Calculated properties

With DFT (r2SCAN), we obtain for orthorhombic YMoN₃ (No. 33) a magnetic moment of 0.0 μ_B/atom.

Calculations on cubic Mo₆ZnSi(321) surface (No. 200) with DFT (r2SCAN) yield a γ_surf of 3.0 J m⁻².